Calculated properties

crystal	space group	system	method	remark	electronic density of states near the Fermi level (within about 0.2 eV) [states/eV per atom]	elastic strain energy [meV/atom]
trigonal Ag₂InSn	P3m1	-1.6% biaxial strain in the (0001) plane	PBEsol	doubtful	0.372	4.650